The neutral In vacancy (site 2 of 2) in Sc2In2GaN5 (R3m, no. 160) (30-atom supercell, elemental reference states) was studied in GGA-PBEsol, where its defect formation energy equals 4.5 eV.

The neutral N interstitial in RhIrO4 (Cmmm, no. 65) (24-atom supercell, elemental reference states) was studied in SevenNet-0 (machine-learned potential), where its defect formation energy equals 3.5 eV.

A neutral Pt-on-Se antisite (site 2 of 2) in Pt3S2Se4 (P-3m1, no. 164) (36-atom supercell, elemental reference states) was studied in PBE+D3(BJ), where its defect formation energy equals 1.0 eV.

The neutral O vacancy (site 2 of 3) in ordered Sn0.25Ge0.75O2 (Cmmm, no. 65) (24-atom supercell, elemental reference states) was studied in GGA-PBE, where its defect formation energy equals 4.1 eV.

Within GGA-PBEsol, the neutral Cd vacancy (3-fold site) in RbCd4As3 (R-3m, no. 166) (32-atom supercell, elemental reference states) is found to have a defect formation energy of 1.8 eV.

The neutral B interstitial in WVN2 (P6_3/mmc, no. 194) (32-atom supercell, elemental reference states) was studied in GGA-PBE, where its defect formation energy equals 3.8 eV.

A neutral Co-on-Mg antisite (next to 4 Co and 8 Ni) in Mg2Co3Ni3C2 (P-4m2, no. 115) (40-atom supercell, elemental reference states) was studied in r²SCAN (remark: doubtful: it includes the strain energy of another functional's geometry), where its defect formation energy equals 0.3 eV.

Within MACE-MPA-0 (machine-learned potential), a neutral Zn-on-Ag antisite in Ag3Zn (Pm-3m, no. 221) (Ag-rich case, periodic cell with 32 atoms) is found to have a defect formation energy of 0.1 eV.

The neutral N interstitial in Ti2Ag (I4/mmm, no. 139) (in-plane strain: +2% biaxial, plane: (001), cell size: 27 atoms, μ_Ti at the Ti-rich limit) was studied in LDA (remark: doubtful: it includes the strain energy of another functional's geometry), where its defect formation energy equals -3.4 eV.

Within GGA-PBE, a neutral Nb vacancy (6-fold site) in TaNbN2 (P31m) (36-atom cell, from the pure elements) is found to have a defect formation energy of 3.8 eV.

The neutral Co vacancy in Co2Ni3Si10 (C2/m, no. 12) (45-atom supercell, elemental reference states) was studied in r²SCAN (remark: doubtful: it includes the strain energy of another functional's geometry), where its defect formation energy equals 3.1 eV.

Within r2SCAN+D3(BJ), a neutral Se-on-Au antisite (4-fold site) in β-AuSe (Se-rich case, periodic cell with 36 atoms) (remark: doubtful: it includes the strain energy of another functional's geometry) is found to have a defect formation energy of 0.7 eV.

The neutral Sn vacancy in PbSn2SSe2 (P-3m1, no. 164) (24-atom supercell, elemental reference states) was studied in GGA-PBEsol, where its defect formation energy equals 1.1 eV.

The neutral H interstitial in ordered Sn0.25Ge0.75 (R3m, no. 160) (Sn-rich case, periodic cell with 28 atoms) was studied in rSCAN (remark: doubtful: it includes the strain energy of another functional's geometry), where its defect formation energy equals 1.2 eV.

The neutral Te vacancy (site 1 of 3) in Mo4S2Se3Te3 (P3m1, no. 156) (36-atom supercell, elemental reference states) was studied in r2SCAN+rVV10, where its defect formation energy equals 2.0 eV.

A neutral La-on-Rh antisite in LaRh3B2 (P6/mmm, no. 191) (36-atom supercell, elemental reference states) was studied in r²SCAN, where its defect formation energy equals 3.4 eV.

Within LDA, the neutral Se vacancy in antifluorite K2Se (Fm-3m, no. 225) (Se-rich case, periodic cell with 24 atoms) is found to have a defect formation energy of 3.9 eV.

A neutral Ge self-interstitial in ordered Si0.125Ge0.875 (Pmm2, no. 25) (Si-rich case, periodic cell with 32 atoms) was studied in rVV10 (remark: doubtful: it includes the strain energy of another functional's geometry), where its defect formation energy equals 3.7 eV.

A neutral H interstitial in WMoTe4 (P21/m) (24-atom cell, from the pure elements) was studied in PBE+D3(BJ), where its defect formation energy equals 0.4 eV.

The neutral Si vacancy (next to 4 C) in Si4C3Ge (P-4m2, no. 115) (32-atom supercell, elemental reference states) was studied in GGA-PBE (remark: doubtful: it includes the strain energy of another functional's geometry), where its defect formation energy equals 4.0 eV.

Within GGA-PBEsol, a neutral Al-on-Cu antisite (12-fold site) in AlCu (P2_1/m, no. 11) (Cu-rich case, periodic cell with 32 atoms) is found to have a defect formation energy of 0.9 eV.

Within PET-OMat-S (machine-learned potential), a neutral H interstitial in TaSiAs (P4/nmm) (24-atom cell, from the pure elements) is found to have a defect formation energy of 1.2 eV.

Within MS2, the neutral Cu interstitial in InGaAl2N4 (Pm, no. 6) (32-atom supercell, elemental reference states) (remark: doubtful: it includes the strain energy of another functional's geometry) is found to have a defect formation energy of 5.0 eV.

The neutral H vacancy in cubic LaH2 (H-rich case, periodic cell with 48 atoms) was studied in r²SCAN, where its defect formation energy equals 1.5 eV.